Computed values

Calculations on the gas-phase abstraction Ru(MeCp)2 + O → Ru(cyclo[C(CH2)CHCHCHCH])(MeCp) + OH with transition-state theory with Eckart tunneling on r2SCAN-D4//ωB97X-D3(BJ) (remark: not checked against measurements; a lower saddle may exist) yield a base-10 logarithm of the limiting high-pressure rate constant k∞ in cm³ molecule⁻¹ s⁻¹ at 100 °C of -9.2, a base-10 logarithm of the limiting high-pressure rate constant k∞ in cm³ molecule⁻¹ s⁻¹ at 200 °C of -9.2, a base-10 logarithm of the limiting high-pressure rate constant k∞ in cm³ molecule⁻¹ s⁻¹ at 300 °C of -9.2 and a base-10 logarithm of the limiting high-pressure rate constant k∞ in cm³ molecule⁻¹ s⁻¹ at 400 °C of -9.2.
Calculations on Gd/F co-substituted polar orthorhombic HfO₂, Gd at 12.5% of the cation sublattice and F at 6.25% of the anion sublattice (stress-free, Hf₂₈Gd₄O₆₀F₄ SQS supercell, one configuration) with HSE06 hybrid DFT (remark: not checked against measurements) yield an average high-frequency dielectric constant ε∞ of 4.25.
With a mean-field microkinetic model on RPBE//rev-vdW-DF2 (worse than guessing on published processes), we obtain for Rh thermal ALD on Rh(100) with Rh(acac)(COD) as the precursor and H₂ as the co-reactant (doses: 10 Pa for 2 s then 100 Pa for 10 s, with 5 s purges, acac: acetylacetonate, cod: 1,5-cyclooctadiene) (remark: this model missed its lab check; the model has no sink for the precursor's carbon, so any that stays limits growth; no growth of Rh; that may be false, as this functional puts deposition too far uphill) a net number of Rh atoms deposited per unit area per cycle at 100 °C of 0.00 atoms/nm², a net number of Rh atoms deposited per unit area per cycle at 200 °C of 0.00 atoms/nm², a net number of Rh atoms deposited per unit area per cycle at 300 °C of 0.00 atoms/nm² and a net number of Rh atoms deposited per unit area per cycle at 400 °C of 0.00 atoms/nm².
Calculations on the S_N substitutional at a three-Ga-backed N dangling-bond site near a Si₃N₄/polar-face GaN interface (1.0 Å from the Si₃N₄/N-face GaN(0001̄) interface (interface 2), on the GaN side) with HSE06 hybrid DFT (remark: one site in one model; the carrier is trapped on other atoms nearby; this method missed its lab check) yield a Fermi level position above the GaN VBM where the stable charge state changes between +2 and +1 of 0.69 eV.
Calculations on oxygen vacancy near the a-Al₂O₃/a-SiO₂ interface (6.1 Å into the amorphous SiO2 from interface 1, total charge 0, reaction: among the atoms of Si-Si + a free H atom, a step that forms Si-H) with r2SCAN meta-GGA (remark: one path at one site in one model; a more direct path may be much lower; may include a change elsewhere in the stack; not checked against measurements) yield an Ea,rev of 3.45 eV.
Calculations on N on O's site next to interstitial H in alpha-quartz GeO2 (P3121) (charge +1, spin 1/2, about C1 symmetry, nucleus: N with 1 H at 1.04 Å and 2 Ge at 1.91 to 1.92 Å, part of the defect and with the most spin) with r2SCAN on HSE06 geometries yield an e²Qq/h (¹⁴N) of 3.27 MHz and a N↑ − N↓ in the atom's Voronoi cell of 0.838 electrons.
Calculations on a Zn interstitial in titanium disilicide (Cmcm, No. 63) with RPBE on r2SCAN geometries (remark: not checked against measurements) yield a dissolution energy of Zn, referenced to bulk Zn of 3.55 eV.
With transition-state theory on RPBE//r2SCAN+rVV10, we obtain for the reaction OH* + H2S → SH* + H2O (surface group's replacement) on rutile SnO₂(110), hydroxylated with 4.7 terminal OH/nm² and 4.7 bridging OH/nm² (cell cross-section 1.29 nm² parallel to the surface) (remark: not checked against measurements; sensitive to the slab's thickness) a log10(rate/s⁻¹) per free site from the gas at 1 Torr, 100 °C of -17.8, a log10(rate/s⁻¹) per free site from the gas at 1 Torr, 200 °C of -13.7, a log10(rate/s⁻¹) per free site from the gas at 1 Torr, 300 °C of -10.9 and a log10(rate/s⁻¹) per free site from the gas at 1 Torr, 400 °C of -9.0.